Calculations on ordered CsBr0.5I0.5 (P4/mmm) with PBE yield a volume of 46.6 Å³ per atom.
With PBEsol, we obtain for Rb2InGaSe4 (I-42m) an elastic constant C13 of 8.84 GPa, an elastic constant C33 of 77.01 GPa, an elastic constant C44 of 10.45 GPa, a Poisson's ratio (Hill average) of 0.261, a longitudinal speed of sound in a polycrystal of 2.890 km/s and a transverse speed of sound in a polycrystal of 1.643 km/s.